| Crystal | Method | Remark | Result |
|---|---|---|---|
| Pm-3m Sc3InN(111) on R-3m Ge4As2Te7(0001) | r2SCAN+rVV10 | this method failed a lab check: work of separation | ideal work of separation 1.36 J/m2 |
| BiOCl(001)/Ba₂Bi₂O₅(100) interface | r2SCAN+rVV10 | - | ideal work of separation 0.34 J/m2; minimum interfacial distance 2.08 Å; interfacial dipole shift 1.89 eV |
| ScAl₃(111)/MgCu₂(111) interface | r2SCAN+rVV10 | - | ideal work of separation 3.24 J/m2; minimum interfacial distance 2.49 Å; CPD -0.11 eV |
| Ca₂Ge(100)/rhombohedral Ga₂O₃(0001) interface | r2SCAN+rVV10 | - | ideal work of separation 2.75 J/m2; minimum interfacial distance 2.22 Å; interfacial dipole shift -1.97 eV |